Within HSE06 + SOC, positive charge carriers (holes) in sodium bifluoride (NaHF2) [No. 166] is found to have a thermoelectric power at 600 K and a carrier density of 1e+18 cm⁻³ of 879 μV K⁻¹, a thermoelectric power at 600 K and a carrier density of 1e+19 cm⁻³ of 680 μV K⁻¹, a thermoelectric power at 600 K and a carrier density of 1e+20 cm⁻³ of 482 μV K⁻¹ and a thermoelectric power at 600 K and a carrier density of 1e+21 cm⁻³ of 286 μV K⁻¹.

Within r2SCAN+rVV10, nickel phosphorus triselenide (NiPSe3) [No. 12] (at 300 K) is found to have a lattice thermal conductivity κL of 7.7 W/(m·K), an isotopically pure lattice thermal conductivity of 7.9 W/(m·K), a lattice thermal conductivity κL for 100 nm grains of 4.4 W/(m·K), a lattice component of thermal diffusivity of 4.4 mm²/s, an isochoric volumetric heat capacity of 1.76 MJ/(m³ K) and a specific-heat-weighted anharmonic phonon linewidth in percent of frequency of 1.0.